a-InGaZnO4 (cooling rate 3 K/ps), O atom (neighbours Ga at 1.85 Å (which has 4 O), In at 2.06 Å (5 O), In at 2.26 Å (5 O); 3.21 Å from the defect) at an O vacancy (charge 0; the missing O was bonded to 3 In and 1 Zn; nearest metals Zn at 1.7 Å, In at 1.8 Å, In at 2.6 Å, In at 3.1 Å and In at 3.3 Å) by HSE06 ΔSCF on r2SCAN geometries (remark: not checked against measurements; a learned potential made the glass) → O 1s core-level binding energy shift relative to the O average in the defect-free film -0.23 eV
(101) surface of α-cristobalite SiO2 with 4.9 Q³ silanols per nm², reaction O-AlMe2* + OH → O-AlMe(OH)* + Me (ligand's substitution by a radical; following O-H* + AlMe3 → O-AlMe2* + CH4; the grafted Al is bonded to one O and one OH of the surface), 1.63 nm² cell by r2SCAN+rVV10 → new Al-O bond length in the product 1.75 Å